Simulation summary

Q: What does r²SCAN+rVV10 give for Cs2TiI4F2 (space group C2/m)?
A: The dNN(Ti–F) is 1.83 Å, the dNN(Ti–I) is 2.78 Å and the dNN(Cs–F) is 3.15 Å.

Task: estimate the r2SCAN result for SrPtGeSi (space group Cmcm).
Answer: dNN(Pt–Si) 2.43 Å, dNN(Pt–Ge) 2.53 Å and dNN(Sr–Si) 3.27 Å

Task: estimate the r²SCAN+rVV10 result for HgAl2Po4 (space group I-4).
Answer: dNN(Al–Po) 2.73 Å and dNN(Hg–Po) 2.92 Å

Task: estimate the r²SCAN+rVV10 result for CsCeSiSe4 (space group P2_12_12_1).
Answer: dNN(Si–Se) 2.25 Å, dNN(Ce–Se) 3.01 Å and dNN(Cs–Se) 3.53 Å

Task: estimate the r2SCAN result for Sr3Ca5 (space group R-3m).
Answer: nearest-neighbour Ca–Ca distance 3.94 Å and nearest-neighbour Sr–Sr distance 4.08 Å

Q: What does r2SCAN give for SrNiPdBi2 (space group P2_1/m)?
A: The dNN(Ni–Bi) is 2.58 Å, the dNN(Pd–Bi) is 2.76 Å and the dNN(Sr–Pd) is 3.28 Å.

Task: estimate the r2SCAN result for MoCuAl2 (space group P4/mmm).
Answer: dNN(Cu–Al) 2.65 Å and dNN(Mo–Al) 2.65 Å

Q: What does r2SCAN give for Ti10Nb4Ga (space group C2/m)?
A: The nearest-neighbour Nb–Nb distance is 2.75 Å, the dNN(Ti–Nb) is 2.78 Å, the nearest-neighbour Ti–Ti distance is 2.80 Å and the dNN(Ti–Ga) is 2.83 Å.

Q: What does r²SCAN+rVV10 give for C9H14Br5Cu2N (space group P-1)?
A: The dNN(H–C) is 1.08 Å, the nearest-neighbour C–C distance is 1.39 Å, the dNN(N–C) is 1.50 Å and the dNN(Cu–Br) is 2.37 Å.

Q: What does r2SCAN give for ZnGeP (space group C2/m)?
A: The nearest-neighbour P–P distance is 2.21 Å, the dNN(Zn–P) is 2.35 Å and the dNN(Ge–P) is 2.36 Å.

Q: What does r2SCAN give for MgPd6Au2 (space group P4_2/mnm)?
A: The dNN(Mg–Pd) is 2.80 Å, the dNN(Pd–Au) is 2.80 Å and the nearest-neighbour Pd–Pd distance is 2.80 Å.

Q: What does r2SCAN give for ScFe2Si2 (space group Pbcm)?
A: The dNN(Fe–Si) is 2.26 Å and the dNN(Sc–Si) is 2.73 Å.

Q: What does r²SCAN+rVV10 give for Pm2Cl3 (space group C2/m)?
A: The dNN(Pm–Cl) is 2.77 Å.

Q: What does r2SCAN give for Ba2Pd4Sn3As (space group P-4m2)?
A: The dNN(Pd–Sn) is 2.68 Å, the dNN(Pd–As) is 2.69 Å and the dNN(Ba–Sn) is 3.49 Å.

Q: What does r2SCAN give for RhRu2O6 (space group P321)?
A: The dNN(Ru–O) is 1.94 Å and the dNN(Rh–O) is 1.97 Å.

Q: What does r²SCAN+U give for Na2LiCrF6 (space group P2_1/c)?
A: The dNN(Cr–F) is 1.91 Å, the dNN(Li–F) is 2.01 Å and the dNN(Na–F) is 2.27 Å.

Q: What does r2SCAN give for NaPuO2(CO3) (space group P6_3/mmc)?
A: The dNN(C–O) is 1.28 Å, the dNN(Pu–O) is 1.80 Å and the dNN(Na–O) is 2.83 Å.

Q: What does r²SCAN+rVV10 give for Ba4Bi2S (space group I4/mmm)?
A: The dNN(Ba–S) is 2.90 Å and the dNN(Ba–Bi) is 3.49 Å.

Q: What does r2SCAN give for Ca7Cu17O24 (space group Pm)?
A: The dNN(Cu–O) is 1.87 Å and the dNN(Ca–O) is 2.21 Å.

Q: What does r2SCAN give for Zr6SiTe2 (space group P-62m)?
A: The dNN(Zr–Si) is 2.68 Å and the dNN(Zr–Te) is 2.93 Å.

Q: What does r²SCAN+rVV10 give for Tl9NpTe6 (space group I4/m)?
A: The dNN(Np–Te) is 3.15 Å and the dNN(Tl–Te) is 3.21 Å.

Q: What does r2SCAN give for TiCoNiRh (space group Pmmm)?
A: The dNN(Co–Rh) is 2.59 Å and the dNN(Ti–Ni) is 2.59 Å.

Task: estimate the r2SCAN result for YGe (space group Pnma).
Answer: nearest-neighbour Ge–Ge distance 2.65 Å and dNN(Y–Ge) 2.97 Å

Q: What does r²SCAN+rVV10 give for Ca6AuSb2 (space group P-62m)?
A: The dNN(Ca–Au) is 3.06 Å and the dNN(Ca–Sb) is 3.17 Å.